LDA (VWN) gives WC-type NbN (P-6m2) a density of states within about 0.2 eV of the Fermi level of 0.122 states/eV per atom.

WC+SOC predicts that rock-salt LaP (Fm-3m) (at 6 GPa) has a density of states within about 0.2 eV of the Fermi level of 0.128 states/eV per atom.

r2SCAN+SOC gives hexagonal TaSiC2 (P-6m2) a density of states within about 0.2 eV of the Fermi level of 0.385 states/eV per atom.

PBE gives cubic LaTe (Fm-3m) (in the unit cell of InTe) a density of states within about 0.2 eV of the Fermi level of 0.602 states/eV per atom and a mean Fermi velocity of 7.178 10⁵ m/s.

As measured, Pd (Fm-3m) has a shear modulus of 44.1 GPa (polycrystal, 293 K), a Young's modulus of 113 GPa (polycrystal, 291 K, cast, static or longitudinal vibrations), a C11 of 222.13 GPa (single crystal, 293 K, ultrasonic) and a C12 of 176.1 GPa (0 K, adiabatic). PBEsol predicts that face-centered cubic Pd has a density of states within about 0.2 eV of the Fermi level of 2.121 states/eV per atom, a mean Fermi velocity of 2.953 10⁵ m/s, a shear modulus (Hill average) of 53.06 GPa, a Young's modulus (Hill average) of 146.4 GPa, an elastic constant C11 of 244.9 GPa and an elastic constant C12 of 182.8 GPa.

r2SCAN predicts that D022 NbPd3 (I4/mmm) has a density of states within about 0.2 eV of the Fermi level of 0.442 states/eV per atom and a mean Fermi velocity of 4.828 10⁵ m/s.

r2SCAN predicts that hexagonal Ag2O (P-3m1) has a density of states within about 0.2 eV of the Fermi level of 0.587 states/eV per atom, a mean Fermi velocity of 3.748 10⁵ m/s, a Drude plasma energy (mean over directions) of 4.570 eV, a Drude plasma energy (in the basal plane) of 4.540 eV, a Drude plasma energy (along c) of 4.631 eV and a resistivity times mean free path, ρλ (mean over directions) of 11.31 10⁻¹⁶ Ω m².

TPSS gives B2 YRh (Pm-3m) a density of states within about 0.2 eV of the Fermi level of 0.528 states/eV per atom and a mean Fermi velocity of 4.929 10⁵ m/s.

PBEsol+SOC gives rocksalt SnAs (ε = +2% along [001], all other strain components zero) a density of states within about 0.2 eV of the Fermi level of 0.319 states/eV per atom and a mean Fermi velocity of 14.58 10⁵ m/s.

PBE predicts that C15 TaV2 has a density of states within about 0.2 eV of the Fermi level of 1.349 states/eV per atom.

PBEsol gives NiAs-type TiAs (P63/mmc) a density of states within about 0.2 eV of the Fermi level of 0.802 states/eV per atom, a mean Fermi velocity of 2.996 10⁵ m/s, a shear modulus (Hill average) of 69.74 GPa, a Young's modulus (Hill average) of 176.9 GPa, an elastic constant C11 of 178.6 GPa and an elastic constant C12 of 72.03 GPa.

WC predicts that HfZrCN (P3m1) has a density of states within about 0.2 eV of the Fermi level of 0.315 states/eV per atom and a mean Fermi velocity of 5.126 10⁵ m/s.

r2SCAN predicts that trigonal Au2CuIn (P3m1) (remark: doubtful) has a density of states within about 0.2 eV of the Fermi level of 0.248 states/eV per atom.

PW91 predicts that tetragonal LaRuC (P4/nmm) has a density of states within about 0.2 eV of the Fermi level of 0.945 states/eV per atom.

PBE predicts that rock-salt ScAs (Fm-3m) has a density of states within about 0.2 eV of the Fermi level of 0.135 states/eV per atom.

PBE+rVV10L predicts that sudburyite (PdSb) (P63/mmc) (biaxially strained by +3% in the (0001) plane, cell otherwise fixed) has a density of states within about 0.2 eV of the Fermi level of 0.515 states/eV per atom, a mean Fermi velocity of 7.536 10⁵ m/s, an energy relative to the unstrained cell of 26.83 meV/atom and a mean in-plane stress, positive in tension of 6.273 GPa.

LDA gives hexagonal CuAl (P63/mmc) (in the unit cell of AgAl) a density of states within about 0.2 eV of the Fermi level of 0.358 states/eV per atom and a mean Fermi velocity of 7.860 10⁵ m/s.

r2SCAN predicts that tetragonal WIr2Cu (P4/mmm) has a density of states within about 0.2 eV of the Fermi level of 0.744 states/eV per atom, a mean Fermi velocity of 5.501 10⁵ m/s, a shear modulus (Hill average) of 134.0 GPa, a Young's modulus (Hill average) of 347.1 GPa, an elastic constant C11 of 516.5 GPa and an elastic constant C12 of 133.1 GPa.

PBEsol gives C15 ZrV2 (Fd-3m) (on the lattice of ZrMo2) a density of states within about 0.2 eV of the Fermi level of 2.482 states/eV per atom.

vdW-DF-cx predicts that rhombohedral HfTiC (R3m) has a density of states within about 0.2 eV of the Fermi level of 0.573 states/eV per atom, a mean Fermi velocity of 3.284 10⁵ m/s, a Drude plasma energy (mean over directions) of 3.738 eV, a Drude plasma energy (in the basal plane) of 4.009 eV, a Drude plasma energy (along c) of 3.125 eV and a resistivity times mean free path, ρλ (mean over directions) of 13.36 10⁻¹⁶ Ω m².

optB86b-vdW predicts that rocksalt ScS has a density of states within about 0.2 eV of the Fermi level of 0.511 states/eV per atom, a mean Fermi velocity of 7.435 10⁵ m/s, a Drude plasma energy (mean over directions) of 6.751 eV and a resistivity times mean free path, ρλ (mean over directions) of 8.467 10⁻¹⁶ Ω m².

PBE predicts that L11 PtCu (R-3m) (at 3 GPa) has a density of states within about 0.2 eV of the Fermi level of 0.425 states/eV per atom and a mean Fermi velocity of 7.421 10⁵ m/s.

PBE gives rhombohedral TiTaC2 (R-3m) a density of states within about 0.2 eV of the Fermi level of 0.302 states/eV per atom and a mean Fermi velocity of 6.705 10⁵ m/s.

LDA gives trigonal Nb2C (P-3m1) (at 12 GPa) a density of states within about 0.2 eV of the Fermi level of 0.520 states/eV per atom and a mean Fermi velocity of 3.258 10⁵ m/s.

PW91 predicts that beta-LiAl (Fd-3m) (-3% uniaxial strain along [111]) has a density of states within about 0.2 eV of the Fermi level of 0.168 states/eV per atom, a mean Fermi velocity of 5.666 10⁵ m/s, a Drude plasma energy (mean over directions) of 3.094 eV, a Drude plasma energy (along c) of 2.482 eV, a resistivity times mean free path, ρλ (mean over directions) of 33.38 10⁻¹⁶ Ω m² and a resistivity times mean free path, ρλ (in the basal plane) of 27.59 10⁻¹⁶ Ω m².

r2SCAN predicts that tetragonal NiCu3 (P4/mmm) has a density of states within about 0.2 eV of the Fermi level of 0.514 states/eV per atom, a mean Fermi velocity of 5.443 10⁵ m/s, a Drude plasma energy (mean over directions) of 6.575 eV, a Drude plasma energy (in the basal plane) of 6.608 eV, a Drude plasma energy (along c) of 6.508 eV and a resistivity times mean free path, ρλ (mean over directions) of 7.108 10⁻¹⁶ Ω m².

r2SCAN gives HfTi3N4 (P-6m2) a density of states within about 0.2 eV of the Fermi level of 0.331 states/eV per atom.

LDA (VWN) gives cubic AuGa2 (Fm-3m) (+3% equibiaxial strain in (001)) a density of states within about 0.2 eV of the Fermi level of 0.322 states/eV per atom and a mean Fermi velocity of 10.86 10⁵ m/s.

SCAN predicts that ZrNi2Sn (Fm-3m) has a density of states within about 0.2 eV of the Fermi level of 0.534 states/eV per atom and a mean Fermi velocity of 4.022 10⁵ m/s.

LDA predicts that cubic LuH2 (at 8 GPa) has a density of states within about 0.2 eV of the Fermi level of 0.184 states/eV per atom, a mean Fermi velocity of 7.271 10⁵ m/s, a Drude plasma energy (mean over directions) of 5.321 eV and a resistivity times mean free path, ρλ (mean over directions) of 12.88 10⁻¹⁶ Ω m².

PBE+SOC gives face-centered cubic Au (+3% equibiaxial strain in (110)) a density of states within about 0.2 eV of the Fermi level of 0.297 states/eV per atom and a mean Fermi velocity of 12.94 10⁵ m/s.

LDA gives rock-salt ZnS (Fm-3m) (remark: doubtful) a density of states within about 0.2 eV of the Fermi level of 0.158 states/eV per atom.